DFT results

Compound	Symmetry	Case	Functional	Remark	Result
Sn₃Ge₄SeTe₆	Cm, No. 8	neutral Se on the Te site (site 6 of 6), 42-atom supercell, elemental reference states	DFT (LDA)	-	defect formation energy -0.18 eV
HfZr₂(101̄0) surface	P6/mmm, No. 191	12.9 Å thick	rMS-RPBEl	-	density of states within about 0.2 eV of the Fermi level 1.002 states/eV per atom
Ge₄Se₇O	P1, No. 1	-	evGW@r²SCAN	-	calculated band gap 2.83 eV
Mg2TiAu3	P4/mmm	(101) surface, 6.0 Å film	DFT (LDA)	doubtful	density of states within about 0.2 eV of the Fermi level 0.646 states/eV per atom; spin polarisation near the Fermi level -1.52 %